Simulation summary

Rh(Me-amd)(CO)2 adsorbed on Rh(111) (Me-amd: N,N'-dimethylacetamidinate) was studied in detailed balance with unit sticking on rev-vdW-DF2 (remark: this method missed its lab check on binding energies), where its log10 k_des (s⁻¹) at 200 °C equals -17.2, its log10 k_des (s⁻¹) at 300 °C equals -10.7 and its log10 k_des (s⁻¹) at 400 °C equals -6.1.
Within GGA-PBEsol, the band of the O-H stretch of hydrogen-bonded OH bonded to two Al (the lower in wavenumber of 2 such; one mode per cell) at the reacting site after the step O-H* + SiMe3(NMe2) → O-SiMe3* + HNMe2 on hydroxylated α-Al2O3(0001) (15.3 bridging OH/nm²) (A_cell = 1.4 nm²) (remark: not checked against measurements; the product may have lower forms; rough, from few k-points) is found to have an IR band intensity per simulation cell (sum over both field directions parallel to the surface) of 510 km/mol.
An In atom (bonded to 6 O; 3.45 Å from the defect) at interstitial H (charge +1; as a hydroxyl; nearest metals In at 2.4 Å, In at 2.8 Å, In at 2.8 Å, In at 2.9 Å and Ga at 3.0 Å) in amorphous InGaZnO_x (In/Ga/Zn molar ratio 4/1/1) was studied in r²SCAN (remark: not checked against measurements; a learned potential made the glass; without the cell's charged background, about 0.2 eV higher per unit of positive charge; with the core hole its sign may differ), where its In 1s binding energy shift without final-state effects, relative to the In average in the defect-free film equals 0.49 eV and its In 1s BE shift (initial state only, same atom, defective minus pristine) equals -0.09 eV.
aqueous [Ni(CH3O3S)(H2O)5]⁺ (octahedral, triplet, ligand bound by 1 sulfuryl O; ligand, in any protonation state: methanesulfonate) was studied in B3LYP-D4/C-PCM with 12 explicit outer waters, where its mean bond length from Ni to the ligand's sulfuryl O equals 2.108 Å, its mean bond length ⟨Ni–O_w⟩ equals 2.096 Å, its count of donated hydrogen bonds to outer-sphere water equals 9 and its number of hydrogen bonds accepted from outer-sphere water molecules equals 6.
The reaction [C4H12NSi]* + Ru(tmm)(CO)3 → [C4H12NSi]Ru(tmm)(CO)2* + CO (Ru(tmm)(CO)3 = tricarbonyl(trimethylenemethane)ruthenium) at a full inhibitor layer of bis(dimethylamino)dimethylsilane (bound by SiMe2(NMe2)2 + H* → SiC4H12N* + C2H7N; 2.0 per nm²), less one molecule per cell, on β-phase Si3N4(0001) covered by 6.0 OH and 6.0 NH per nm² (1.50 nm² slab cell, gas phase at 10 Pa) was studied in transition-state theory on optB88-vdW//r2SCAN+rVV10 (remark: not checked against measurements; an unconfirmed saddle; the slab has a lower form; with estimated vibrations), where its log10[k(250 °C)/s⁻¹] for the adsorbed precursor state reacting equals -10.6.
An O atom (neighbours In at 2.07 Å (which has 5 O), In at 2.17 Å (6 O), In at 2.24 Å (6 O); 2.66 Å from the defect) at an O vacancy (charge +2; the missing O was bonded to 4 In; nearest metals In at 2.1 Å, In at 2.2 Å, In at 2.3 Å, In at 2.7 Å and In at 3.5 Å) in In2O3 (amorphous) was studied in HSE06 ΔSCF on r2SCAN geometries (remark: not checked against measurements; a learned potential made the glass; the structure isn't a minimum in HSE06; includes a lasting rearrangement of the glass; without the cell's charged background, about 0.2 eV higher per unit of positive charge), where its oxygen 1s core-level binding energy minus its mean value in the film without defects equals 0.13 eV.
AuCu3-type lanthanum tristannide (no grain boundaries, completely diffuse surface scattering, orientation average) was studied in r2SCAN + a Boltzmann size-effect model (remark: not checked against measurements; its bulk resistivity comes from a calculation that missed its lab check; the lattice has imaginary phonons at 295 K in one or more functionals), where its thin-film resistivity at 295 K and 5 nm thickness equals 36.2 μΩ-cm, its thin-film resistivity at 295 K and 10 nm thickness equals 31.3 μΩ-cm, its thin-film resistivity at 295 K and 20 nm thickness equals 29.0 μΩ-cm and its thin-film resistivity at 295 K and 50 nm thickness equals 27.6 μΩ-cm.
monatomic F adsorbed on the OH- and H-covered (10-10) face of AlN (one OH on every outermost Al, one H on every outermost N) (1.08/nm² coverage) was studied in RPBE-D3//r2SCAN+rVV10 (remark: not checked against measurements; the surface is metastable, as it has a lower form; a bond of the surface opens), where its electronic adsorption energy ΔE_ads, exothermic negative equals -1.81 eV and its adsorption energy using one-half the total energy of free F2 as the zero equals -0.83 eV.
Within PBEsol ΔSCF on r2SCAN+rVV10 geometries, an N atom (in H3N2; bonded to 2 H and N, and to Mo of the surface) of the adsorbed product of the step N2H4 → NHNH2* + H* (N2H4 dissociates at a bond to H) on adsorbate-free Mo (110) facet (adsorption density 0.89 nm⁻²) (remark: the product may have lower forms) is found to have an E_B(N 1s) (E_F = 0, calibrated to one experimental line) of 400.53 eV.
Within PBEsol + Boltzmann transport with a constant mean free path, PdAl (P213) (at the r2SCAN equilibrium geometry) (remark: not checked against measurements) is found to have a three-axis-averaged transverse orbital Δρ/ρ(0) at Bℓ = 100 T nm (ℓ the mean free path) of 1.7 %, a three-axis-averaged transverse orbital Δρ/ρ(0) at Bℓ = 1000 T nm (ℓ the mean free path) of 64 %, an orbital magnetoresistance with field parallel to current (average of three axes, B times mean free path = 100 T nm) of 0.61 % and an orbital magnetoresistance with field parallel to current (average of three axes, B times mean free path = 1000 T nm) of 15 %.
Cu diffusion along the (11-24)[1-100] symmetric tilt grain boundary in hcp Ru was studied in GGA-PBEsol (remark: the same calculation in r2SCAN missed its lab check), where its migration barrier of the Cu_Ru–V_Ru complex in the [1-100] direction equals 1.71 eV, its migration barrier of the Cu_Ru–V_Ru complex in the [22-4-3] direction equals 1.75 eV, its diffusion barrier of the Cu interstitial or interstitialcy along [1-100] equals 2.32 eV and its diffusion barrier of the Cu interstitial or interstitialcy along [22-4-3] equals 1.97 eV.
Within rev-vdW-DF2 on r2SCAN+rVV10 geometries, one Ar atom interacting with a free-standing 1H-WS2 monolayer containing one V_S on its top face (remark: r2SCAN+rVV10 missed its lab check on the few such cases measured) is found to have an adsorption energy (in its physisorption well on the upper side, negative if bound) of -0.146 eV.
Ge incorporated on the Al sublattice in zinc-blende aluminium arsenide (F-43m) (q = +1, defect density 1×10²⁰ cm⁻³, without phonon-carrier scattering) was studied in HSE06 (partly with r2SCAN force constants) + T-matrix and Boltzmann transport (remark: the same calculation in r2SCAN missed its lab check on dopants that give free carriers; the defect's scattering is probably a little low), where its lattice thermal conductivity at 300 K with a boundary scattering length of 20 nm equals 8.41 W/m·K, its lattice thermal conductivity at 300 K with a boundary scattering length of 100 nm equals 20.9 W/m·K and its lattice thermal conductivity at 300 K with a boundary scattering length of 1000 nm equals 42.5 W/m·K.
Within RPBE//rev-vdW-DF2, CH4(a) → CH3(a) + H(a) on HfN(100)-Hf/N is found to have an apparent activation barrier, referenced to the gas-phase reactant of 1.56 eV.
Within DFT-LDA, monoclinic (P21/c) HfO2 with Gd on 6.25% of the cation sites and Nb on 6.25% of the cation sites (stress-free, one quasi-random Hf28Gd2Nb2O64 cell) (remark: not checked against measurements) is found to have an energy relative to the polar o-phase (Pca2_1) of -39.0 meV per formula unit.
An O atom (neighbours Ga at 1.84 Å (which has 4 O), Zn at 2.02 Å (4 O), In at 2.19 Å (6 O), In at 2.46 Å (5 O); 2.84 Å from the defect) at an O vacancy (charge +1; the missing O was bonded to 1 In, 1 Ga and 1 Zn; nearest metals In at 1.9 Å, Zn at 2.0 Å, Ga at 2.7 Å, Zn at 3.4 Å and Ga at 3.5 Å) in amorphous InGaZnO_x (In/Ga/Zn molar ratio 1/2/1) was studied in HSE06 on r2SCAN geometries (remark: not checked against measurements; a learned potential made the glass; it may ionize in a larger cell; this form is never the stable one in HSE06), where its A_iso(¹⁷O) equals -100 MHz, its ¹⁷O hyperfine coupling A_xx (smallest-magnitude principal value) equals -89.0 MHz, its ¹⁷O hyperfine coupling A_yy (intermediate-magnitude principal value) equals -90.0 MHz and its ¹⁷O hyperfine coupling A_zz (largest-magnitude principal value) equals -120 MHz.